Simulation summary

formula; system; method; remark; result
rock salt AlN with Mg on 12.5% of the cation sites and Hf on 12.5% of the cation sites; stress-free, one quasi-random Al36Mg6Hf6N48 cell; HSE06 on r2SCAN+rVV10 geometries; the same calculation in r2SCAN+rVV10 missed its lab check; energy relative to the wurtzite phase 139.3 meV per formula unit
outward O transport at the C49-TiSi2(021) surface terminated by Si; axes a < c < b, the most weakly bound atom of an adsorbed layer of 4.9 O atoms/nm² (4 per cell), with the others left on the surface, from its most stable site up to 2.37 Å deep to that on the surface; RPBE + harmonic transition-state theory on rescaled rev-vdW-DF2 geometries and vibrations; "not checked against measurements; the real surface would probably be partly covered by its own adatoms"; "log10 of the rate constant in s⁻¹ (200 °C) 11.1; log10 of the rate constant in s⁻¹ (300 °C) 11.4; log10 of the rate constant in s⁻¹ (400 °C) 11.7"